Task: estimate the r²SCAN on HSE06 geometries result for the Ga–As complex (Ga_Si–As_Si) in alpha-quartz SiO2 (charge +1, spin 1/2, about C1 symmetry, nucleus: As with 4 O at 1.65 to 1.68 Å, part of the defect, 4.39 Å from the atom with the most spin) (remark: HSE06, which gave the structure, may spread the hole too far).
Answer: ⁷⁵As nuclear quadrupole coupling constant -38.7 MHz and spin-up minus spin-down electron count in the atom's Voronoi cell 0.000 electrons

Q: What does r²SCAN ΔSCF on r²SCAN+rVV10 geometries give for a C atom (bonded to O and 2 C) of intact adsorbed hexafluoroacetylacetone (enol) on hydroxylated (001) surface of monoclinic HfO2 with 7.6 bridging OH groups per nm² (coverage = 0.95/nm2) (remark: its lab check passed, but had no case like this; at best metastable, as a reacted form is lower)?
A: The C 1s binding energy (referenced to the vacuum level of the adsorbate-free surface, calibrated to one measured line) is 291.80 eV.

Task: estimate the RPBE result for an O vacancy near the interface of amorphous SiO2 on monolayer MoS2 (8.0 Å into the amorphous SiO2 from interface 1, total charge 0, reaction: Si-Si + a free H atom → Si• + H-Si, or a bridge of H) (remark: one path at one site in one model; may include a change elsewhere in the stack; not checked against measurements).
Answer: activation energy of the reverse reaction 2.03 eV

Q: What does ωB97X-D3(BJ) give for the product complex of the gas-phase ligand exchange Sn(N(CH3)2)4 + Al(CH3)3 → Sn(N(CH3)2)3(CH3) + Al(N(CH3)2)(CH3)2 (singlet)?
A: The entropy difference ΔS vs. free reactants (298 K, 1 bar) is -225.9 J/(mol K), the length of the additional N-Al bond between the two reactants is 1.96 Å, the bond order (Mayer) of the additional N···Al bonding interaction between the reactants is 0.58 and the net charge of the first reactant fragment from Hirshfeld population analysis is 0.11 e.

Q: What does HSE06 ΔSCF on r²SCAN+rVV10 geometries give for an O atom (bonded to 2 H, and to Al of the surface; donating 2 H bonds to F) of intact adsorbed H2O on AlN(0001), with three F for every four top Al atoms (coverage 1.00 per nm²) (remark: its lab check passed, but had no case like this; the slab has an unscreened polarization field; the slab's own field lowers the top's lines by roughly 0.55 eV against the substrate's; a bond of the surface opens)?
A: The O 1s binding energy (referenced to the vacuum level of the adsorbate-free surface, calibrated to one measured line) is 540.56 eV.

Task: estimate the TASK on r²SCAN+rVV10 geometries result for (0001)-oriented wurtzite Al0.67Sc0.33N between short-circuited titanium-terminated TiN(111) electrodes (8 cation planes thick, ordered alloy with zigzag chains of the rarer cation, rock-salt TiN strained to fit the film, abrupt single-domain model, with 1/3 H added for each outermost cation at its top interface, polarized away from the top interface) (remark: not checked against measurements; the electrode is strained by up to 5.6%).
Answer: change in conduction band offset at the top electrode relative to the stoichiometric interface 0.02 eV

Q: What does LAK on r²SCAN+rVV10 geometries give for 2H-MoTe2 (P63/mmc) with I on 1% of the Te sites (2.6×10²⁰ cm⁻³) (bulk layered crystal, periodic array of neutral dopants, at the undoped r2SCAN+rVV10 lattice, no spin-orbit coupling) (remark: not checked against measurements)?
A: The free-electron count per dopant is 1.

Task: estimate the rev-vdW-DF2 result for the reaction Ir(hfac)(CO)2* → Ir(CO)2* + hfac* on Ir(211) precovered with 7.7 CO per nm² (1.82 nm² cell, hfac: hexafluoroacetylacetonate) (remark: this method missed its lab check on clean surfaces' barriers; it may split as it lands; only an estimate, as no saddle converged).
Answer: activation energy from the adsorbed reactant 0.41 eV

Q: What does r²SCAN+rVV10 give for the etch step (*Si)2SiI2 + I2(g) → (*Si)SiI3 + *SiI (I2 breaking the Si-Si back bond; once the site has reacted with 1 HI) on Si(111) with a single hydrogen atom chemisorbed on each first-layer silicon atom (1.15 nm² slab model) (remark: not checked against measurements)?
A: The adsorption energy E_ads before reaction (negative = exothermic) is -0.56 eV.

Q: What does DFT (PBEsol) give for F diffusion along the Σ11 (332)[1-10] symmetric tilt grain boundary in bcc Mo (remark: the same calculation in r2SCAN missed its lab check)?
A: The activation energy for diffusion along [1-10] (including any defect formation energy) is 2.10 eV, the activation energy for diffusion along [11-3] (including any defect formation energy) is 0.99 eV, the change in diffusion activation energy from bulk to boundary (direction of lowest activation energy) is 0.34 eV and the minimum Q_gb plus segregation energy, relative to lattice diffusion is -1.95 eV.

Q: What does r²SCAN ΔSCF give for a metal with a share of the trapped electrons at interstitial H (charge -1; with two electrons trapped on metals) in amorphous-phase In2O3 (remark: not checked against measurements; a learned potential made the glass; without the cell's charged background, about 0.2 eV higher per unit of positive charge; most sites may ionize in a larger cell; some sites aren't minima in HSE06; most sites include a lasting rearrangement of the glass; most sites are probably less stable than at charge +1)?
A: The In 3d XPS binding-energy shift from the element's average in the defect-free film (mean over 63 In-occupied sites) is -0.28 eV, the In 3d XPS binding-energy shift from the element's average in the defect-free film (lowest of 63 sites occupied by In) is -0.79 eV, the maximum ΔE_B(In 3d) over 63 In-occupied sites, referenced to the mean for In in the defect-free film is 0.19 eV, the mean In 3d binding energy of the 10 sites bound to 3 O minus that of all In atoms in the defect-free film is -0.17 eV, the mean In 3d binding energy of the 41 sites bound to 4 O minus that of all In atoms in the defect-free film is -0.29 eV and the mean In 3d binding energy of the 12 sites bound to 5 O minus that of all In atoms in the defect-free film is -0.32 eV.

Task: estimate the RPBE//rev-vdW-DF2 result for the reaction Cu(hfac)(cod)* → Cu(cyclo[CH2CH2CHCHCH2CHCHCH])(hfac)* + H* on Al/Cu-terminated θ-CuAl2(101) (cod: 1,5-cyclooctadiene, hfac: hexafluoroacetylacetonate) (remark: it probably has a faster way to split; further bonds break past the saddle).
Answer: activation energy from the adsorbed reactant 1.47 eV and transition-state level on the energy profile, with the gas-phase reactant as zero 1.22 eV